When VGeO4 (I-4) is calculated with MS-PBEl, the net magnetization is 0.17 μB per atom.
We ran HSEsol on Hf<sub>3</sub>Co<sub>6</sub>AlIn<sub>2</sub> (Immm) and found that its net magnetization is 0.68 μB per atom.